With PBEsol, we obtain for LiLaS2 (space group P-3m1) (remark: without LO-TO splitting) a top zone-centre optical mode of 342 cm^-1. With HISS, we obtain for Cu2CoI4 (space group I-42m, #121) a conduction-band effective mass of 2.54 m_0. With r²SCAN, we obtain for LaSc2LuO6 (space group P3m1, #156) (at the lattice parameters of LaY2LuO6) a minimum optical phonon frequency ω_min at the Γ point (imaginary modes negative) of 48.78 cm^-1, a direction-averaged optical dielectric constant of 4.486, a n_∞ (orientational average) of 2.118 and a linear birefringence (e-ray index minus o-ray index) of -0.037. With Stillinger-Weber (force field), we obtain for Hg4ZnSe2Te3 (space group Imm2) (+3% shear strain between [001] and [010]) (remark: without LO-TO splitting) a top zone-centre optical mode of 288 cm^-1.